First-principles data

| crystal | case | method | remark | quadrupole coupling C_Q of ¹⁷O [MHz] | field-gradient asymmetry η |
|---|---|---|---|---|---|
| a-InGaZnO (In:Ga:Zn = 1:1:4) | O atom (bonded to 1 Ga and 2 Zn; 3.97 Å from the defect) at an O vacancy holding one H (charge +1; as H on metal; the missing O was bonded to 1 In and 3 Zn; nearest metals Zn at 1.7 Å, Zn at 1.9 Å, In at 2.2 Å, Zn at 2.5 Å and Ga at 3.6 Å) | DFT (r2SCAN) | such values missed their lab check; a learned potential made the glass | 5.32 | 0.28 |
| InGaZnO4 (amorphous) | O atom (bonded to 1 In, 1 Ga and 2 Zn; 2.83 Å from the defect) at an O vacancy holding two H (charge +2; as one H on metal and a hydroxyl; the missing O was bonded to 3 In and 1 Zn; nearest metals In at 2.0 Å, In at 2.3 Å, In at 2.4 Å, Zn at 2.4 Å and Zn at 3.0 Å) | DFT (r2SCAN) | such values missed their lab check; a learned potential made the glass | 4.09 | 0.29 |